When CuSnF6 (C2/c) is calculated with r²SCAN, the elastic stiffness constant C11 is 65.0 GPa, the elastic stiffness constant C12 is 15.7 GPa, the elastic stiffness constant C13 is 37.6 GPa, the elastic stiffness constant C22 is 62.4 GPa, the elastic stiffness constant C23 is 30.4 GPa and the elastic stiffness constant C33 is 106 GPa.
We ran r2SCAN+rVV10 on C24H24CuN6O8S2 (P-1, No. 2) and found that its elastic stiffness constant C11 is 31.7 GPa, its elastic stiffness constant C12 is 20.8 GPa, its elastic stiffness constant C13 is 27.2 GPa, its elastic stiffness constant C22 is 33.7 GPa, its elastic stiffness constant C23 is 15.0 GPa and its elastic stiffness constant C33 is 123 GPa.